Simulation summary

an S vacancy with added 2 H near the interface of amorphous Al2O3 on monolayer MoS2, 1.5 Å into the monolayer MoS2 from interface 1 / r²SCAN+rVV10 (remark: one site in one model; not checked against measurements) / passivation reaction energy (negative if exothermic) exchanging atoms with H2 molecules at a Fermi level at mid-gap of monolayer MoS2: -1.47 eV
Al on Zn's site with added H near the interface of amorphous Al2O3 on ZnO(11-20), 2.3 Å into the ZnO from interface 1 / HISS (remark: one site in one model; not checked against measurements) / passivation reaction energy relative to H2 molecules, with the Fermi level at ZnO midgap (negative if exothermic): -0.91 eV
N on C's site with added H near the interface of nitrided SiO2 on the polar faces of 4H-SiC, 6.4 Å into the 4H-SiC from interface 1, the Si face, (0001), of 4H-SiC against nitrided SiO2 / HISS (remark: one site in one model; not checked against measurements) / energy of the passivation reaction with atoms taken from or returned to H2 molecules, for a Fermi level in the middle of the 4H-SiC band gap (negative when exothermic): 1.93 eV
SiO2 on (001)-oriented Si (structure model 2), Si dangling bond (backed by three Si, a model of the Pb1 centre) with added H near the interface, 1.1 Å into the Si from interface 2 / HISS (remark: one site in one model; a lower structure may be missing; the same calculation in HSE06 missed its lab check) / passivation energy E_pass vs. molecular H2 (E_F = E_v + E_g/2 of Si, exothermic if negative): -1.11 eV
Si dangling bond (backed by three Si) with added H near the interface of SiO2 on Si0.75Ge0.25(001) strained to Si, 0.8 Å into the Si0.75Ge0.25 from interface 2 / HISS (remark: one site in one model; a lower structure may be missing; the same calculation in HSE06 missed its lab check) / passivation reaction energy relative to H2 molecules, with the Fermi level at Si0.75Ge0.25 midgap (negative if exothermic): -1.16 eV
Ga vacancy with added 3 H near the interface of SiO2 on the polar faces of GaN, 3.3 Å into the GaN from interface 1, the Ga face, (0001), of GaN against SiO2 / HSE06 hybrid DFT (remark: one site in one model; not checked against measurements) / passivation reaction energy relative to H2 molecules, with the Fermi level at GaN midgap (negative if exothermic): -6.76 eV
O-centered Hf₂O dangling bond near the monolayer MoS2–amorphous HfO2 interface after H addition, 1.2 Å into the amorphous HfO2 from interface 1 / HISS (remark: one site in one model; a lower structure may be missing; not checked against measurements) / passivation reaction energy (negative if exothermic) exchanging atoms with H2 molecules at a Fermi level at mid-gap of monolayer MoS2: -2.17 eV
a regular Ge-Ge bond with added H near the interface of GeO2 on Ge(001) (model 2), 0.0 Å into the Ge from interface 1 / r2SCAN meta-GGA (remark: one site in one model; the passivant doesn't stay bonded at the defect; not checked against measurements) / passivation energy E_pass vs. molecular H2 (E_F = E_v + E_g/2 of Ge, exothermic if negative): -0.04 eV
V_Si(H)_3 complex in the near-interface region of Si3N4 on Si(001), 1.2 Å into the Si from interface 1 / HISS (remark: one site in one model; includes a wider rearrangement of the stack; the carrier is trapped on other atoms nearby; not checked against measurements) / passivation energy E_pass vs. molecular H2 (E_F = E_v + E_g/2 of Si, exothermic if negative): -1.99 eV
S on N's site with added H near the interface of Al2O3 on GaN(0001), 4.1 Å into the GaN from interface 1, the Ga face, (0001), of GaN against Al2O3 / r2SCAN meta-GGA (remark: one site in one model; its depth differs with its charge; not checked against measurements) / passivation reaction energy relative to H2 molecules, with the Fermi level at GaN midgap (negative if exothermic): 0.50 eV
an N dangling bond (backed by two Si) with added H near the interface of Si3N4 on the polar faces of GaN, 2.5 Å into the amorphous Si3N4 from interface 2, the N face, (000-1), of GaN against Si3N4 / r2SCAN meta-GGA (remark: one site in one model; a lower structure may be missing; not checked against measurements) / passivation reaction energy relative to H2 molecules, with the Fermi level at GaN midgap (negative if exothermic): -1.77 eV
O-deficient site (V_O) with 2 H added, close to the a-HfO2/a-InGa3Zn2O8 interface, 1.4 Å into the amorphous InGa3Zn2O8 from interface 1 / r2SCAN meta-GGA (remark: one site in one model; includes a wider rearrangement of the stack; a lower structure may be missing; the passivant doesn't stay bonded at the defect; not checked against measurements) / DFT reaction energy of passivation against H2 molecules, E_F at mid-gap in amorphous InGa3Zn2O8 (negative values exothermic): -2.92 eV
O on N's site with added H near the interface of Al2O3 on Al0.25Ga0.75N(0001), 3.6 Å into the Al0.25Ga0.75N from interface 1, the Ga face, (0001), of Al0.25Ga0.75N against Al2O3 / r2SCAN meta-GGA (remark: one site in one model; not checked against measurements) / passivation reaction energy relative to H2 molecules, with the Fermi level at Al0.25Ga0.75N midgap (negative if exothermic): 1.48 eV